| Crystal | Symmetry | Method | Remark | Energy of formation [eV per atom] |
|---|---|---|---|---|
| thallium triiodide | Pnma | SevenNet-l3i5 (machine-learned potential) | - | -0.48 |
| BeZnTe2 | Pmc21 | r²SCAN+rVV10 | - | -0.48 |
| ordered Cd0.6Hg0.4S0.8Te0.2 | Imm2 | vdW-DF2 | doubtful: it includes the strain energy of another functional's geometry | -0.35 |
| Nb11W | Immm | hybrid DFT (HSE06) | doubtful: it includes the strain energy of another functional's geometry | 0.00 |
| SrLa3Ag2Zn2 | Cm | hybrid DFT (HSE06) | - | -0.25 |
| ordered In0.25Ga0.5Al0.25As | I-4 | DFT (r2SCAN) | - | -0.48 |
| ordered In0.8Al0.2As0.2Sb0.8 | Imm2 | SevenNet-0+D3(BJ) (machine-learned potential) | - | -0.07 |
| BaSrLa2Ni2O8 | Amm2 | DFT (r2SCAN) | - | -2.63 |
| SnCdHg2S4 | I-4 | SCAN | doubtful: it includes the strain energy of another functional's geometry | -0.28 |
| Y3RhGa3Sn2 | P-62m | DFT (LDA) | doubtful: it includes the strain energy of another functional's geometry | -0.78 |
| SrSiVBiO8 | P3 | hybrid DFT (HSE06) | - | -2.05 |
| ScRuNiZn | F-43m | DFT (r2SCAN) | - | -0.33 |
| Co2Ni | I41/amd | DFT (r2SCAN) | doubtful: it includes the strain energy of another functional's geometry | -0.02 |
| Sr2CdPAs | Cmc21 | r²SCAN+D4 | - | -1.12 |
| Hf2ZrSnS8 | C2/m | PET-MAD-S 1.6+D3(BJ) (machine-learned potential) | - | -1.56 |
| Pd2AuSi4 | R-3m | hybrid DFT (HSE06) | doubtful: it includes the strain energy of another functional's geometry | -0.20 |